Simulation summary

Compound  Space group  Case  Theory  Remark  Result
Bi2Sb2STe5  P2/m  +1.5% biaxial strain in the (001) plane  HSE06+D3  -  unit-cell parameter a 7.468 Å; b lattice parameter 4.317 Å; c-axis lattice parameter 10.33 Å; crystallographic density D<sub>x</sub> 6.841 g cm⁻³; mean nearest-neighbour (NN) spacing 3.007 Å; smallest first-neighbour distance of bismuth 3.036 Å
Ta<sub>3</sub>Al<sub>4</sub> intermetallic  Immm  -  r²SCAN  -  crystallographic density D<sub>x</sub> 9.464 g cm⁻³; mean nearest-neighbour (NN) spacing 2.637 Å; unit-cell parameter a 2.846 Å; b lattice parameter 4.440 Å; c-axis lattice parameter 18.07 Å; avg. 1NN shell distance (Al site) 2.571 Å
LuSc<sub>5</sub>Se<sub>4</sub>Te<sub>4</sub>  P-1  -  PBEsol  -  mean atomic volume 25.3 A^3/atom
Cd<sub>3</sub>Be<sub>2</sub>Se<sub>4</sub>Te  Imm2  -  rev-vdW-DF2  -  calculated E<sub>g</sub>^dir 0.646 eV
CrB-type VB  -  uniaxially strained by -4.5% along [010]  LDA  -  DOS within ~0.2 eV of E<sub>F</sub> 0.293 states/eV per atom; average Fermi velocity 3.698 10⁵ m/s
BaPd2S4  P21/m  -1.6% biaxial strain in the (001) plane  GW (G0W0 from PBE)  -  calculated E<sub>g</sub>^dir 1.572 eV
Ti<sub>2</sub>CuAl intermetallic  P2<sub>1</sub>/m  uniaxially strained by -2.4% along [100]  PET-MAD-S 1.6 (machine-learned potential)  -  mean atomic volume 15.1 A^3/atom
InNi<sub>4</sub> intermetallic  Immm  -  BEEF-vdW  -  DOS within ~0.2 eV of E<sub>F</sub> 1.056 states/eV per atom; spin polarization near E<sub>F</sub> -50.80 %; maximum spin magnetic moment on a single atom 0.525 μ_B
Sr<sub>2</sub>Pd<sub>3</sub>MgBi<sub>4</sub> intermetallic  P-4m2  -  HSE06  doubtful: it includes the strain energy of another functional's geometry  heat of formation -0.72 eV/atom
MnAl<sub>2</sub> intermetallic  P4/mmm  -  LDA  -  DOS within ~0.2 eV of E<sub>F</sub> 0.684 states/eV per atom; average Fermi velocity 3.191 10⁵ m/s; spin polarization near E<sub>F</sub> 6.89 %; maximum spin magnetic moment on a single atom 1.262 μ_B
Si<sub>2</sub>PN<sub>3</sub>  P2<sub>1</sub>  -  GW (G0W0 from HSE06)  -  calculated E<sub>g</sub>^dir 3.760 eV; optical transition energy (median) 7.943 eV
α-CF4  C2/c  at 1.5 GPa  HSE06+D3  -  longest F bond length in the first coordination shell 1.325 Å; relative volume variation -12.71 %
iron nickel silicide Fe<sub>3</sub>NiSi<sub>4</sub>  R3  -  SevenNet-l3i5 (machine-learned potential)  -  isotropic shear modulus μ (Hill approximation) 67.75 GPa; VRH-averaged elastic modulus E 184.1 GPa; single-crystal elastic constant C11 323.1 GPa; single-crystal elastic constant C12 185.5 GPa; single-crystal elastic constant C13 155.4 GPa; single-crystal elastic constant C33 319.0 GPa
epsilon1-Cu<sub>3</sub>Ge  -  -  PBEsol  -  DOS within ~0.2 eV of E<sub>F</sub> 0.274 states/eV per atom
gallium niobium oxide GaNbO<sub>4</sub>  Cmmm  -  r²SCAN  -  electron effective mass m* 0.67 m_e
Rh2B  Pnnm  at 4 GPa  r²SCAN  -  crystallographic density D<sub>x</sub> 10.18 g cm⁻³; mean nearest-neighbour (NN) spacing 2.090 Å; average of the 3 shortest interatomic distances from the Rh site 2.099 Å
ordered MgS<sub>0.25</sub>Se<sub>0.75</sub>  P3m1  -  PBEsol  -  mean atomic volume 25.2 A^3/atom
zinc copper molybdenum oxide ZnCuMo<sub>2</sub>O<sub>8</sub>  P-1  P = 8 GPa  PBEsol+DMFT  -  largest local d moment surviving at long times in the paramagnet 0.814 μ_B; largest instantaneous d-shell moment m<sub>inst</sub> 0.932 μ_B
HfGeO<sub>4</sub>  Cmmm  biaxially strained by -1.2% in the (100) plane  r²SCANh  -  calculated E<sub>g</sub>^dir 3.255 eV; optical transition energy (median) 11.53 eV
hafnium molybdenum vanadium nitride HfMo<sub>3</sub>V<sub>2</sub>N<sub>6</sub>  P3m1  -  LDA  -  calculated band gap 0.00 eV
AuCd2InSe4  I-42m  -  HSE12s  -  calculated band gap 0.71 eV
TiFe<sub>2</sub>CoNi intermetallic  P4mm  -  PBEsol  -  DOS within ~0.2 eV of E<sub>F</sub> 1.151 states/eV per atom; spin polarization near E<sub>F</sub> -60.93 %; maximum spin magnetic moment on a single atom 2.792 μ_B
lanthanum aluminum oxide La<sub>4</sub>Al<sub>2</sub>O  I4/mmm  in the La<sub>4</sub>In<sub>2</sub>O lattice  r²SCAN  -  DOS within ~0.2 eV of E<sub>F</sub> 0.627 states/eV per atom; isotropic shear modulus μ (Hill approximation) 25.37 GPa; VRH-averaged elastic modulus E 64.46 GPa; single-crystal elastic constant C11 99.87 GPa; single-crystal elastic constant C12 31.67 GPa; single-crystal elastic constant C13 27.20 GPa
BeCu<sub>2</sub>SiSe<sub>4</sub>  Fmm2  -  B1WC  -  calculated band gap 1.70 eV